Calculated properties

Calculations on MnPd7Te2 (space group I4/mmm) with r2SCAN + SOC yield a manganese orbital moment m_orb for S ∥ c of 0.015 Bohr magnetons and a local orbital moment on Mn for spin quantisation along the a axis of 0.013 Bohr magnetons.
Calculations on Fe2S3Ta (space group P2_1/m, #11) with r2SCAN + SOC yield a local orbital moment on Ta with [1 0 −0.93] as the spin quantisation axis of -0.041 Bohr magnetons.